At the r2SCAN+SOC level, the (001) facet of orthorhombic ZrPdIn2 in Cmcm (13.9 Å slab) shows a density of states within about 0.2 eV of the Fermi energy of 0.552 states/eV per atom.
According to DFT (PBEsol), the (110) facet of tetragonal Nb5Cu in P4/mmm (4.7 Å slab) has a density of states within about 0.2 eV of the Fermi energy of 1.315 states/eV per atom.
According to DFT-LDA, the (110) surface of Sc4FeGa in C2/c (12.5 Å film) has a density of states within about 0.2 eV of the Fermi energy of 1.141 states/eV per atom.
At the DFT (PBEsol) level, the (11-20) facet of hexagonal BaAg2 in P6/mmm (12.0 Å slab) shows a density of states within about 0.2 eV of the Fermi energy of 0.362 states/eV per atom.
At the BEEF-vdW level, the (010) facet of monoclinic Y6As5Bi in C2/m (18.6 Å slab) shows a density of states within about 0.2 eV of the Fermi energy of 0.175 states/eV per atom.
According to r2SCAN meta-GGA, the (110) surface of NbRu2Al in P4/mmm (6.5 Å film) has a density of states within about 0.2 eV of the Fermi energy of 0.704 states/eV per atom.
At the r2SCAN meta-GGA level, trigonal Zr3MoAl2N2 in P3m1 shows a density of states within about 0.2 eV of the Fermi energy of 0.373 states/eV per atom.
According to HISS, the (100) facet of monoclinic Sr2Ir2Sn in C2/c (9.9 Å slab) has a density of states within about 0.2 eV of the Fermi energy of 0.492 states/eV per atom.
At the HSE06 hybrid DFT level, the (11-20) surface of Ti4InGeN2 in P-6m2 (7.6 Å film) shows a density of states within about 0.2 eV of the Fermi energy of 0.373 states/eV per atom.
At the r2SCAN+SOC level, the (100) surface of Nb2IrSi2 in P4/mbm (12.2 Å film) shows a density of states within about 0.2 eV of the Fermi energy of 0.575 states/eV per atom.
At the DFT (PBEsol) level, the (100) surface of ScNiP in Pnma (9.4 Å film) shows a density of states within about 0.2 eV of the Fermi energy of 0.589 states/eV per atom.
According to r2SCAN+D4, a two-dimensional structure of hexagonal LiC12 in P6/mmm (2-layer) has a density of states within about 0.2 eV of the Fermi energy of 0.131 states/eV per atom.